Calculated properties

Compound; Space group; Functional; Incompressibility [GPa]
HfTi2O6; No. 12; r2SCAN+rVV10; 183